{"compound": "VS5", "space_group": "C2/c", "method": "r²SCAN+rVV10", "interlayer slip barrier per unit area [meV/Å²]": 2.88, "interlayer sliding barrier (at the harder gap if there are two) [meV/Å²]": 2.88}